Simulation summary

bare monoclinic HfO2(001), surface O atom (bonded to 2 Hf, and to Ti of the adsorbate; 0.3 Å below the adsorbate-free surface's top heavy atom) beside intact adsorbed TiCl4, coverage 0.95 per nm² by PBEsol ΔSCF on r2SCAN+rVV10 geometries (remark: its lab check passed, but had no case like this; the surface is metastable, as it has a lower form; at best metastable, as a reacted form is lower) → O 1s BE (vs. E_vac of the adsorbate-free surface, one-point calibration to experiment) 536.70 eV, O 1s binding energy shift relative to the substrate peak 0.52 eV
α-cristobalite SiO2(101) with 4.9 single silanols per nm², O atom (in CH5O3Si; bonded to O and Si) of the adsorbed product of the step O-SiH2Me* + O3 → O-SiHMe(OOOH)* (earlier: SiH3Me binds at O-H and loses H as H2), coverage 0.61 per nm² by r2SCAN ΔSCF on r2SCAN+rVV10 geometries (remark: its lab check passed, but had no case like this; the product may have lower forms) → O 1s BE (vs. E_vac of the adsorbate-free surface, one-point calibration to experiment) 538.60 eV, O 1s binding energy shift relative to the substrate peak 0.62 eV, initial-state contribution to the substrate-referenced oxygen 1s binding-energy shift 0.96 eV, core-hole screening contribution to the O 1s BE shift relative to the substrate signal -0.34 eV
hydroxylated anatase TiO2(001), with 4.7 terminal OH per nm², O atom (in HO2; bonded to O, and to Ti of the surface; accepting an H bond from O) of the adsorbed product of the step OH* + H2O2 → OOH* + H2O, coverage 0.78 per nm² by r2SCAN ΔSCF on r2SCAN+rVV10 geometries (remark: the real surface's full reconstruction is left out; the product may have lower forms; less sure, as electrons probably drifted into a level that the hole pulls down) → O 1s BE (vs. E_vac of the adsorbate-free surface, one-point calibration to experiment) 537.97 eV, O 1s binding energy shift relative to the substrate peak 2.32 eV, core-hole screening contribution to the O 1s BE shift relative to the substrate signal 0.95 eV
hydroxylated α-Al2O3(0001), with 15.3 bridging OH per nm², surface O atom (bonded to H and 2 Al, and to Al of the adsorbate; donating 2 H bonds to O; 0.2 Å above the adsorbate-free surface's top heavy atom) beside intact adsorbed Al(iBu)3, coverage 0.73 per nm² by PBEsol ΔSCF on r2SCAN+rVV10 geometries (remark: its lab check passed, but had no case like this) → O 1s BE (vs. E_vac of the adsorbate-free surface, one-point calibration to experiment) 536.20 eV, O 1s binding energy shift relative to the substrate peak 1.86 eV